Calculated properties

stepped Si(001)-(2×1) with rebonded SB steps, H-terminated except at the reaction site, reaction BCl3(g) → BCl2* + Cl* (dissociative adsorption) at the two atoms of the upper terrace's last dimer (bare Si and bare Si), 4.73 nm² cell
functional: r²SCAN+rVV10
remark: a bare dimer is flat rather than buckled in some state
change in activation energy on including ZPE, with the adsorbed state as the initial state: -0.01 eV
change in the transition-state energy on including ZPE, versus separated reactants: -0.01 eV
change in the pre-reaction adsorption energy on including ZPE: 0.00 eV
ZPE contribution to the overall reaction energy, from the separated reactants to the product: 0.03 eV

hydroxylated α-Al₂O₃(0001) surface with 15.3 nm⁻² of bridging OH, reaction O-H* + SiMeCl3 → O-SiMeCl2* + HCl (first ligand exchange), 1.37 nm² cell
functional: r²SCAN+rVV10
change in zero-point energy from the adsorbed initial state to the transition state: -0.02 eV
vibrational zero-point contribution to the saddle-point energy relative to the reactants at infinite separation: 0.00 eV
vibrational zero-point contribution to the adsorption energy ΔE_ads in the pre-reaction complex: 0.02 eV
ΔE_ZPE of reaction, separated products minus separated reactants: -0.11 eV

AlN(0001) surface with spectator H adatoms away from the reaction site, reaction Ga(C2H5)3(g) + NH2* → NH(Ga(C2H5)2)* + C2H6(g) (exchange with a surface group; the two bonds swap partners) at a surface Al atom, H on three top atoms in four, a neighbouring Al bears H, 1.00 nm² cell
functional: r²SCAN+rVV10
remark: the saddle covers only a later part of the step; the saddle may be that of another motion; the surface rearranged as it relaxed
ZPVE correction to the energy barrier, referenced to an intermediate: -0.17 eV
change in the transition-state energy on including ZPE, versus separated reactants: -0.01 eV

uncovered (110) surface of SnO₂ in the rutile structure, ligand transfer O* + TiF4 → O-TiF3* + F*, which hands F to a top Sn atom (originally bonded to 5 O), 1.29 nm² cell
functional: r²SCAN+rVV10
remark: sensitive to the slab's thickness; the saddle may be that of another motion
ZPE(TS) − ZPE(adsorbed state): -0.01 eV
difference in zero-point vibrational energy between the transition state and the separated reactants: 0.03 eV

α-cristobalite SiO2(101) with 4.9 single silanols per nm², reaction O-SiMe3* + OH → O-SiMe2(OH)* + Me (ligand's substitution by a radical; following O-H* + SiMe3(NMe2) → O-SiMe3* + HNMe2; the grafted Si is bonded to one O of the surface), 1.63 nm² cell
functional: r²SCAN+rVV10
remark: other bonds change too
ZPVE correction to the energy barrier, referenced to an intermediate: 0.01 eV

F-terminated m-ZrO₂(-111) (18.0 F nm⁻²), ligand transfer F* + TiCl4 → Cl* + TiFCl3, which hands Cl to a top Zr atom (originally bonded to 5 F and 3 O; already with 1 Cl in place of as many F), 1.33 nm² cell
functional: r²SCAN+rVV10
remark: the saddle may be that of another motion; the starting surface has a lower form; the surface is metastable, as it has a lower form
ZPE(TS) − ZPE(adsorbed state): 0.01 eV
difference in zero-point vibrational energy between the transition state and the separated reactants: 0.02 eV

bare (110) surface of GaAs, etch step *Ga + *AsH2 + HF(g) → *Ga-F + AsH3(g) (HF turning AsH2 into AsH3; once the site has reacted with 2 HF), 1.35 nm² cell
functional: r²SCAN+rVV10
ΔE_ZPE, adsorbed reactant to TS: -0.09 eV
transition-state ZPVE relative to that of the separated reactants: -0.04 eV
ZPE(adsorbed reactant state) − ZPE(separated reactants): 0.06 eV
zero-point vibrational energy (ZPVE) correction to the reaction energy, with reactants and products at infinite separation: -0.03 eV

Ge(111), with one H on each top Ge atom, etch step (*Ge)GeBr3 → *GeBr + GeBr2(g) (GeBr2 leaving), 1.25 nm² cell
functional: r²SCAN+rVV10
zero-point energy change from initial to transition state: -0.02 eV
ZPE correction to ΔE to the separated products: -0.03 eV

otherwise H-terminated 4H-SiC(11-20), reaction SiCl2(g) + CH3* → CH2(SiHCl2)* (insertion in a surface bond) at a surface Si atom, a neighbouring C bears H, 1.07 nm² cell
functional: r²SCAN+rVV10
change in zero-point energy from the adsorbed initial state to the transition state: -0.11 eV
vibrational zero-point contribution to the saddle-point energy relative to the reactants at infinite separation: -0.08 eV
vibrational zero-point contribution to the adsorption energy ΔE_ads in the pre-reaction complex: 0.03 eV
ΔZPE_rxn (separated reactants → product): 0.01 eV

H/Si₀.₅Ge₀.₅(100)-(2×1) with 1 H on every dimer atom, reaction Si-H* + Ti(NMe2)4 → Si-Ti(NMe2)3* + HNMe2 (ligand exchange on a hydrogen-ended surface), 1.22 nm² cell
functional: r²SCAN+rVV10
remark: one random arrangement of the alloy; the saddle covers only part of the step
change in activation energy on including ZPE, with the adsorbed state as the initial state: -0.03 eV
change in the transition-state energy on including ZPE, versus separated reactants: -0.02 eV

Ni(111) clean surface, reaction NH3 → NH2* + H* (dissociative adsorption), 0.83 nm² cell
functional: r²SCAN+rVV10
change in activation energy on including ZPE, with the adsorbed state as the initial state: -0.18 eV
change in the transition-state energy on including ZPE, versus separated reactants: -0.08 eV
change in the pre-reaction adsorption energy on including ZPE: 0.10 eV
ZPE contribution to the overall reaction energy, from the separated reactants to the product: -0.04 eV

TiN(111) where the next N layer is entirely NH, reaction N-Ti(NEtMe)3* + NH3 → N-Ti(NH2)(NEtMe)2* + HNEtMe (co-reactant's ligand exchange; following N-H* + Ti(NEtMe)4 → N-Ti(NEtMe)3* + HNEtMe; the grafted Ti is bonded to one N of the surface), 0.93 nm² cell
functional: r²SCAN+rVV10
change in activation energy on including ZPE, with the adsorbed state as the initial state: -0.04 eV
change in the transition-state energy on including ZPE, versus separated reactants: 0.01 eV
change in the pre-reaction adsorption energy on including ZPE: 0.05 eV
ZPE contribution to the overall reaction energy, with reactants and products both at infinite separation: 0.08 eV

β-Si₃N₄(0001) (NH₂: 6.0/nm², NH: 6.0/nm²), reaction N-SiH2(NEt2)* + NH2 → N-SiH2(NEtCHMe)* + NH3 (hydrogen abstraction by a radical; following N-H* + SiH2(NEt2)2 → N-SiH2(NEt2)* + HNEt2; the grafted Si is bonded to one NH of the surface), 1.50 nm² cell
functional: r²SCAN+rVV10
change in zero-point energy from the adsorbed initial state to the transition state: -0.05 eV
vibrational zero-point contribution to the saddle-point energy relative to the reactants at infinite separation: -0.01 eV
ΔE_ZPE of reaction, separated products minus separated reactants: 0.04 eV

H-covered Ge(001)-2×1, reaction SiH2Cl2(g) + H* → SiH2Cl* + HCl(g) (exchange with a surface group; the molecule's Si atom gives one of its own H atoms to the leaving group, and takes the surface's) at a surface Sn atom next to Ge, 2.56 nm² cell
functional: r²SCAN+rVV10
change in activation energy on including ZPE, with the adsorbed state as the initial state: -0.06 eV
change in the transition-state energy on including ZPE, versus separated reactants: -0.04 eV
change in the pre-reaction adsorption energy on including ZPE: 0.02 eV
ZPE contribution to the overall reaction energy, with reactants and products both at infinite separation: -0.03 eV

CoCl₂(10-14) carrying one additional CoCl₂ formula unit, ligand transfer Cl* + Al(CH3)3 → CH3* + AlCl(CH3)2, which hands CH3 to the added Co atom (originally bonded to 4 Cl), 1.49 nm² cell
functional: r²SCAN+rVV10
remark: the saddle covers only part of the step
ZPE(TS) − ZPE(adsorbed state): -0.02 eV
difference in zero-point vibrational energy between the transition state and the separated reactants: 0.07 eV

hydroxylated monoclinic-phase HfO₂(001) at 7.6 bridging OH per nm², reaction O-H* + O-BCl2* → (O)2BCl* + HCl (later ligand exchange; following O-H* + BCl3 → O-BCl2* + HCl; the grafted B is bonded to two O of the surface), 1.06 nm² cell
functional: r²SCAN+rVV10
remark: the initial surface has a lower form; the saddle covers only part of the step
ZPE correction to the forward activation energy: -0.01 eV

amorphous Ta2O5 with 4.7 OH per nm², reaction O-H* + AlCl3 → O-AlCl2* + HCl (first ligand exchange), 1.27 nm² cell
functional: r²SCAN+rVV10
remark: one patch of a glass that a learned potential made; other bonds change too
change in activation energy on including ZPE, with the adsorbed state as the initial state: -0.07 eV
change in the pre-reaction adsorption energy on including ZPE: 0.10 eV

clean Ta(110) surface, etch step SF6(g) → F (on 2 Ta) + 4 F (each on 3 Ta) + SF (on 4 Ta) (SF6 breaking its S-F bond), 1.23 nm² cell
functional: r²SCAN+rVV10
ZPE(TS) − ZPE(adsorbed state): -0.07 eV
difference in zero-point vibrational energy between the transition state and the separated reactants: -0.07 eV
ZPE contribution to the adsorption energy of the unreacted adsorbed state: 0 eV
ZPE(product) − ZPE(separated reactants): -0.20 eV

H-terminated diamond(100)-(2×1) with one H per dimer atom, etch step H2O2(g) → H2O (near the surface, with no covalent bond to it) + O (on a further C and a further H), with the surface's C-H parted (the first reaction of H2O2 near the C-C dimer bond of (*C)2(*CH)CH), 1.01 nm² cell
functional: r²SCAN+rVV10
ZPE(TS) − ZPE(adsorbed state): -0.10 eV
difference in zero-point vibrational energy between the transition state and the separated reactants: -0.08 eV
ZPE contribution to the adsorption energy of the unreacted adsorbed state: 0.02 eV
ZPE(product) − ZPE(separated reactants): 0.06 eV

SnF₄(001) facet, ligand transfer F* + TiCl4 → Cl* + TiFCl3, which hands Cl to a top Sn atom (originally bonded to 6 F; already with 2 Cl in place of as many F), 1.65 nm² cell
functional: r²SCAN+rVV10
ZPE(TS) − ZPE(adsorbed state): 0.02 eV
difference in zero-point vibrational energy between the transition state and the separated reactants: 0.03 eV
ZPE contribution to the adsorption energy of the unreacted adsorbed state: 0.02 eV
ZPE(separated products) − ZPE(separated reactants): 0.01 eV

Ru(10-10) with 1.1×10¹⁴ cm⁻² O adsorbed on the terrace, etch step *RuO2 + *O → RuO3(g) (the Ru is an adatom, and takes O from the terrace), 0.92 nm² cell
functional: r²SCAN+rVV10
remark: its electronic state is in doubt; r2SCAN+rVV10's magnetism here may be an artefact; the saddle may be that of another motion
ΔZPE‡: -0.01 eV

bare Pt(111), etch step XeF2(g) → F (on 1 Pt) + XeF (on 1 Pt) (XeF2 breaking its Xe-F bond), 1.07 nm² cell
functional: r²SCAN+rVV10
remark: a structure isn't fully relaxed; its electronic state is in doubt
ZPE(TS) − ZPE(adsorbed state): -0.02 eV
difference in zero-point vibrational energy between the transition state and the separated reactants: -0.02 eV

bare GaSb(110) surface, etch step (*Sb)2GaF → the surface without it + GaF(g) (GaF leaving; once the site has reacted with 1 HF), 1.58 nm² cell
functional: r²SCAN+rVV10
remark: it's only for a move to another site; the saddle may be that of another motion
ΔZPE‡: -0.03 eV

H-covered InN(0001) surface, reaction NH3(g) + H* → NH2* + H2(g) (exchange with a surface group; the molecule's H atom bonds to the surface group's H atom, and the rest of the molecule stays on the surface) at a surface In atom, H on three top atoms in four, 1.30 nm² cell
functional: r²SCAN+rVV10
remark: the saddle covers only a later part of the step; the saddle may be that of another motion
change in activation energy on including ZPE, with the adsorbed state as the initial state: -0.14 eV
change in the transition-state energy on including ZPE, versus separated reactants: -0.03 eV